Simulation summary

According to HSE06, sulfur monobromide (Aea2) has a calculated minimum direct energy gap of 3.08 eV and a calculated Eg^SOC of 2.83 eV.
According to r2SCAN, Pd2 Se3 (C2/m) has an average partial charge on palladium by Bader partitioning of 0.24 e and an average partial charge on selenium by Bader partitioning of -0.16 e.